Computed values

Ba2CaWS6 [I4/m], -1% biaxial strain in the (001) plane by DFT (PBE) => calculated VBM–CBM gap 0.42 eV
Al5P2As3 [I-4m2] by DFT (PBEsol) => a 3.958 Å, cell length c 27.96 Å, theoretical density 3.197 g cm⁻³, mean nearest-neighbour distance 2.412 Å, distance from phosphorus to the closest atom in its first coordination shell 2.389 Å, largest P–ligand distance in the first coordination shell 2.389 Å